First-principles data

- HfZrSbAs (P-6m2), (11-20) surface, 7.7 Å film: DFT-HSE06 workfunction 4.06 eV
- triclinic SrPS4 (P-1, triclinic), (010)-oriented surface, 12.7 Å film: PET-MAD-S 1.6 (machine-learned potential) surface formation energy 0.18 J/m²
- tetragonal AlCuNi2 (I-4m2, tetragonal), (100)-oriented surface, 5.3 Å film: DFT-r2SCAN density of states within about 0.2 eV of the Fermi energy 0.736 states/eV per atom
- orthorhombic Y4CN (Imma, orthorhombic): MACE-MPA-0 (machine-learned potential) lowest optical phonon frequency at Γ (imaginary shown as negative) 109.0 cm⁻¹